Simulation summary

rhombohedral Ca₃ZrTa₃N₈ (R3̄m, no. 166) was studied in DFT (r2SCAN), where its average Ca Bader charge equals 1.43 e, its average Zr Bader charge equals 2.28 e, its average Ta Bader charge equals 2.50 e and its average N Bader charge equals -1.76 e.
Sc4Pd2In5 (P2/m) was studied in DFT (r2SCAN), where its average Sc Bader charge equals 1.51 e, its average Pd Bader charge equals -1.46 e and its average In Bader charge equals -0.62 e.
Within r2SCAN+U+rVV10, monoclinic KCu₂MnCl₆ (C2/c, no. 15) is found to have an average K Bader charge of 0.86 e, an average Cu Bader charge of 0.87 e, an average Mn Bader charge of 1.41 e and an average Cl Bader charge of -0.67 e.
hexagonal VSe (P6₃/mmc, no. 194) was studied in DFT (r2SCAN), where its average V Bader charge equals 1.20 e and its average Se Bader charge equals -1.20 e.
Within DFT (r2SCAN), tetragonal NpCo₂Ge₂ (I4/mmm, no. 139) is found to have an average Np Bader charge of 1.49 e, an average Co Bader charge of -0.25 e and an average Ge Bader charge of -0.50 e.
KCuSe (Cmcm) was studied in r2SCAN+rVV10, where its average K Bader charge equals 0.81 e, its average Cu Bader charge equals 0.15 e and its average Se Bader charge equals -0.96 e.
Within DFT (r2SCAN), rhombohedral MgSc₂SnO₆ (R3, no. 146) is found to have an average Mg Bader charge of 1.76 e, an average Sc Bader charge of 2.11 e, an average Sn Bader charge of 2.52 e and an average O Bader charge of -1.42 e.
Within r2SCAN+U, monoclinic CoP₂O₆ (C2/c, no. 15) is found to have an average Co Bader charge of 1.52 e, an average P Bader charge of 3.89 e and an average O Bader charge of -1.55 e.
triclinic C₆H₃KN₈O₉ (P1̄, no. 2) was studied in r2SCAN+rVV10, where its average K Bader charge equals 0.90 e, its average C Bader charge equals 0.63 e, its average O Bader charge equals -0.55 e, its average N Bader charge equals -0.18 e and its average H Bader charge equals 0.59 e.
Within DFT (r2SCAN), monoclinic ScCuZn₃ (P2₁/m, no. 11) is found to have an average Sc Bader charge of 1.55 e, an average Cu Bader charge of -0.86 e and an average Zn Bader charge of -0.23 e.
orthorhombic Y₆Zn₂In (Immm, no. 71) was studied in DFT (r2SCAN), where its average Y Bader charge equals 1.09 e, its average Zn Bader charge equals -2.00 e and its average In Bader charge equals -2.51 e.
rhombohedral La₃Pt₈Au (R3m, no. 160) was studied in DFT (r2SCAN), where its average La Bader charge equals 1.64 e, its average Pt Bader charge equals -0.57 e and its average Au Bader charge equals -0.35 e.
cubic Sc₁₂Co₆Sb (Im3̄, no. 204) was studied in DFT (r2SCAN), where its average Co Bader charge equals -1.93 e and its average Sb Bader charge equals -2.18 e.
Within DFT (r2SCAN), tetragonal ScCuAl₅ (P4/mmm, no. 123) is found to have an average Sc Bader charge of 1.28 e, an average Cu Bader charge of -2.84 e and an average Al Bader charge of 0.31 e.
Ca2MgRh2Sn3 (Cm) was studied in DFT (r2SCAN), where its average Ca Bader charge equals 1.37 e, its average Mg Bader charge equals 1.43 e, its average Rh Bader charge equals -1.57 e and its average Sn Bader charge equals -0.34 e.
Within DFT (r2SCAN), orthorhombic Ta₆FeRu₅ (Immm, no. 71) is found to have an average Ta Bader charge of 1.12 e, an average Fe Bader charge of -0.55 e and an average Ru Bader charge of -1.23 e.
orthorhombic AgSn₅ (Cmmm, no. 65) was studied in DFT (r2SCAN), where its average Ag Bader charge equals -0.16 e and its average Sn Bader charge equals 0.03 e.
Within r2SCAN+rVV10, As2P (Cm) is found to have an average As Bader charge of 0.10 e and an average P Bader charge of -0.19 e.
Mg30ZnAlO32 (P4/mmm) was studied in DFT (r2SCAN), where its average Mg Bader charge equals 1.74 e, its average Zn Bader charge equals 0.93 e, its average Al Bader charge equals 2.56 e and its average O Bader charge equals -1.74 e.
tetragonal Ca₃Fe₂O₅Cl₂ (I4/mmm, no. 139) was studied in r2SCAN+U+rVV10, where its average Ca Bader charge equals 1.61 e, its average Fe Bader charge equals 1.84 e, its average O Bader charge equals -1.38 e and its average Cl Bader charge equals -0.82 e.
tetragonal Nb₂CoB₂ (P4/mbm, no. 127) was studied in DFT (r2SCAN), where its average Nb Bader charge equals 1.29 e, its average Co Bader charge equals -0.22 e and its average B Bader charge equals -1.18 e.
Within r2SCAN+rVV10, monoclinic AgIn₆Bi₂ (P2₁/c, no. 14) is found to have an average Ag Bader charge of -0.34 e, an average In Bader charge of 0.13 e and an average Bi Bader charge of -0.23 e.
Within DFT (r2SCAN), tetragonal YMn₂Si₂ (I4/mmm, no. 139) is found to have an average Y Bader charge of 1.68 e, an average Mn Bader charge of 0.13 e and an average Si Bader charge of -0.97 e.
Within DFT (r2SCAN), tetragonal BaCa₃Mg₂ (P4/mmm, no. 123) is found to have an average Ba Bader charge of 0.47 e, an average Ca Bader charge of 0.84 e and an average Mg Bader charge of -1.49 e.
Within DFT (r2SCAN), tetragonal CuBe₂GaS₄ (I4̄2m, no. 121) is found to have an average Cu Bader charge of 0.51 e, an average Be Bader charge of 1.68 e, an average Ga Bader charge of 1.32 e and an average S Bader charge of -1.29 e.
Within DFT (r2SCAN), monoclinic V₆Mn₂Al (C2/m, no. 12) is found to have an average V Bader charge of 0.24 e, an average Mn Bader charge of -0.80 e and an average Al Bader charge of 0.15 e.
tetragonal TaZn₂In (P4/mmm, no. 123) was studied in DFT (r2SCAN), where its average Ta Bader charge equals 0.71 e, its average Zn Bader charge equals -0.27 e and its average In Bader charge equals -0.18 e.
monoclinic Sr₂Co₂Ge₂N (C2/m, no. 12) was studied in DFT (r2SCAN), where its average Sr Bader charge equals 1.38 e, its average Co Bader charge equals 0.07 e, its average Ge Bader charge equals -0.76 e and its average N Bader charge equals -1.38 e.
Within r2SCAN+rVV10, tetragonal Rb₂SnBrCl₅ (I4mm, no. 107) is found to have an average Rb Bader charge of 0.88 e, an average Sn Bader charge of 2.08 e, an average Br Bader charge of -0.58 e and an average Cl Bader charge of -0.65 e.
Within DFT (r2SCAN), Ca2Ti3O8 (C2/m) is found to have an average Ca Bader charge of 1.63 e, an average Ti Bader charge of 2.32 e and an average O Bader charge of -1.28 e.
Within DFT (r2SCAN), tetragonal Rb₂PtO₂ (I4/mmm, no. 139) is found to have an average Rb Bader charge of 0.84 e, an average Pt Bader charge of 0.38 e and an average O Bader charge of -1.03 e.
tetragonal Ba₄Hf₃S₁₀ (I4/mmm, no. 139) was studied in r2SCAN+rVV10, where its average Ba Bader charge equals 1.54 e, its average Hf Bader charge equals 2.25 e and its average S Bader charge equals -1.29 e.